Q: What does LAK on r2SCAN geometries give for an In atom (bonded to 6 O; 2.89 Å from the defect) at interstitial H (charge +1; as a hydroxyl; nearest metals In at 2.6 Å, In at 2.8 Å, In at 2.9 Å, In at 2.9 Å and In at 3.1 Å) in amorphous In-Zn-O with In:Zn = 5:1 (remark: such values missed their lab check, which had only other elements; a learned potential made the glass)?
A: The C_Q (e²qQ/h) of ¹¹⁵In is 206 MHz.

Q: What does r2SCAN meta-GGA give for an In atom (bonded to 5 O; 2.69 Å from the defect) at an O vacancy holding two H (charge +2; as one H on metal and a hydroxyl; the missing O was bonded to 4 In; nearest metals In at 2.1 Å, In at 2.2 Å, In at 2.5 Å, In at 2.6 Å and Ga at 3.6 Å) in amorphous In-Ga-O with In:Ga = 2:1 (remark: such values missed their lab check, which had only other elements; a learned potential made the glass)?
A: The C_Q (e²qQ/h) of ¹¹⁵In is -166 MHz and the electric field gradient asymmetry parameter is 0.41.